Simulation summary

With DFT (LDA), we obtain for Pb<sub>3</sub>CdSe<sub>2</sub>Te<sub>2</sub> (space group No. 160) (remark: doubtful: it includes the strain energy of another functional's geometry) a formation energy per atom of -0.41 eV/atom.

Calculations on BaLa<sub>2</sub>Zn<sub>3</sub> (space group No. 123) with hybrid DFT (HSE06) yield a formation energy per atom of -0.27 eV/atom.

Calculations on BeCd2Zn5S8 (space group R3m) with DFT (r2SCAN) yield a formation energy per atom of -0.93 eV/atom.

With WC, we obtain for ordered PbCdS<sub>1.5</sub>Te<sub>0.5</sub> (space group No. 8) (remark: doubtful: it includes the strain energy of another functional's geometry) a formation energy per atom of -0.45 eV/atom.

With DFT (PBEsol), we obtain for ZnSnBi2 (space group I-42d) a formation energy per atom of 0.11 eV/atom.

With PET-MAD-S 1.6 (machine-learned potential), we obtain for Ta<sub>2</sub>ZrMoP<sub>4</sub> (space group No. 156) a formation energy per atom of -1.02 eV/atom.

With r2SCAN+rVV10, we obtain for Ag<sub>2</sub>CdSiTe<sub>4</sub> (space group No. 121) a formation energy per atom of -0.18 eV/atom.

Calculations on BaCaPtO3 (space group C2/m) with r2SCAN+rVV10 yield a formation energy per atom of -2.29 eV/atom.